DFT results

Be1 Hg1 Mg1 S3 (#44), -4.5% (001) biaxial strain, out-of-plane dimension fixed by r²SCAN -> E_strained − E_unstrained 40.98 meV per atom, average in-plane stress (tensile positive) -7.780 GPa
Y2PtAu (P4/mmm) by r²SCAN -> isotropically averaged Drude plasma energy 6.324 eV, ωp (basal plane) 6.397 eV, Drude ħω_p (c-axis component) 6.177 eV, directionally averaged resistivity–mean free path product 9.199 10⁻¹⁶ Ω m², basal-plane ρλ 8.962 10⁻¹⁶ Ω m², (ρλ)_c 9.710 10⁻¹⁶ Ω m²
Ca3 F8 Sr1 (#221) by GGA-PBEsol -> max. Γ phonon freq. (computed cell) 391.3 cm-1, mixing energy relative to CaF2 and SrF2 in the Fm-3m structure 11.70 meV per atom
Ga1 Y1 Zn1 (#186), P = 12 GPa by HSE12 -> atomic volume 17.9 A^3/atom
S1 Te1 W1 (#160), (0001) plane strained biaxially by -1% by r2SCAN+D3(BJ) -> strain component in the direction normal to (0001) 0.581 %
Al1 In2 N4 Sc1 (#65) by GGA-PBEsol -> bulk modulus 202 GPa
Al6 Rh1 Zn2 (#189) by r2SCAN+rVV10 -> atomic volume 15.1 A^3/atom
Hg1 Se2 Zn1 (#26) by Stillinger-Weber (force field) -> atomic volume 25.3 A^3/atom
LaZnAl (P4/nmm) by revTPSS -> calculated bandgap 0.00 eV
D022 VNi3 (I4/mmm), -1.5% biaxial strain in the (001) plane by HSE -> calculated bandgap 0.00 eV
Cr1 S4 Sc2 (#12) by GGA-PBEsol -> near-Fermi-level density of states (DOS, window half-width ≈ 0.2 eV) 0.438 states/eV per atom, spin polarisation of the electronic states near the Fermi level 28.10 %, G_VRH 46.90 GPa, E_Hill 109.7 GPa, maximum local spin moment 2.591 μ_B, VRH Poisson's ratio 0.169
Ti3AlC (Pm-3m) by GGA-PBEsol -> atomic volume 14.2 A^3/atom
O1 Sn1 (#29), P = 2 GPa by r2SCAN+rVV10 -> unit-cell parameter a 5.216 Å, lattice parameter b 5.459 Å, c 4.945 Å, ρ 6.354 g/cc, mean nearest-neighbor separation 2.098 Å, shortest Sn–X distance (X in the first shell) 2.098 Å [observed: O1 Sn1 (tetragonal, P4/nmm) at ambient pressure: density 6.446 g/cm³ (273 K)]
C7 Mo2 Si2 Ti3 (#160), (0001) plane strained biaxially by -2.25% by GGA-PBEsol -> E_strained − E_unstrained 12.35 meV per atom, average in-plane stress (tensile positive) -7.662 GPa
O3 S1 (#14), (001) plane strained biaxially by +2.25% by DFT-LDA -> calculated Eg^dir 5.655 eV
Ge1 O8 Sn1 Zr2 (#65) by GGA-PBEsol -> average electron effective mass 0.37 mₑ
Nb4Mo3Pt (Pmmm) by r2SCAN+D3(BJ)-ATM -> calculated bandgap 0.00 eV
As2 Hf1 Rh2 Zr1 (#160) by r²SCAN -> heat of formation -1.13 eV atom⁻¹
Cu2Ga2SSe3 (C2) by SevenNet-0 (machine-learned potential) -> lowest zone-center optical phonon frequency (negative if imaginary) 56.04 cm-1
Cu1 La2 Si1 (#25), keeping the La2CuAl lattice by DFT-LDA -> near-Fermi-level density of states (DOS, window half-width ≈ 0.2 eV) 0.783 states/eV per atom, Fermi velocity averaged over the Fermi surface 2.340 10⁵ m/s
Au1 Ga6 La1 (#123) by PET-OMat-S (machine-learned potential) -> bulk modulus 69 GPa
Cl1 Cs1 F2 (#12) by RPA@r2SCAN (remark: doubtful: it includes the strain energy of another functional's geometry) -> heat of formation -1.75 eV atom⁻¹
Co3 Rh1 Zn4 (#123) by GGA-PBEsol -> net magnetization 0.29 μB/atom
InAgAs2 (P2/m) by HSE (remark: doubtful: it relaxed to a cell whose proportions differ from the given one's by over 8%) -> atomic volume 22.6 A^3/atom
Ag1 F3 (#167) by r²SCAN -> max. Γ phonon freq. (computed cell) 553.6 cm-1
L12 Pt3In by GGA-PBEsol -> near-Fermi-level density of states (DOS, window half-width ≈ 0.2 eV) 0.745 states/eV per atom, Fermi velocity averaged over the Fermi surface 3.981 10⁵ m/s
Ba2 In1 O1 Sr1 (#123) by GGA-PBEsol (remark: without LO-TO splitting) -> highest optical phonon frequency at Γ 216 cm-1
Y2GeS (R-3m) by PET-OMAD-S (machine-learned potential) (remark: without LO-TO splitting) -> highest optical phonon frequency at Γ 253 cm-1
Ni5 Ta1 (#216) by DFT-LDA -> lowest zone-center optical phonon frequency (negative if imaginary) 102.5 cm-1
Fe3 Ni1 Zr8 (#89) by EAM (force field) (remark: doubtful: it relaxed to a cell whose proportions differ from the given one's by over 8%) -> G_VRH 38.11 GPa, E_Hill 103.9 GPa, max. Γ phonon freq. (computed cell) 267.7 cm-1, VRH Poisson's ratio 0.363, polycrystalline longitudinal sound velocity 4.916 km/s, polycrystalline transverse sound velocity 2.277 km/s
Cu1 Sn1 Ti1 (#186) by GGA-PBEsol -> near-Fermi-level density of states (DOS, window half-width ≈ 0.2 eV) 0.534 states/eV per atom, isotropically averaged Drude plasma energy 2.568 eV, ωp (basal plane) 1.600 eV, Drude ħω_p (c-axis component) 3.830 eV, directionally averaged resistivity–mean free path product 23.41 10⁻¹⁶ Ω m², basal-plane ρλ 56.14 10⁻¹⁶ Ω m²
Cu2 Pb1 S4 Zn1 (#121) by GGA-PBEsol (remark: without LO-TO splitting) -> highest optical phonon frequency at Γ 316 cm-1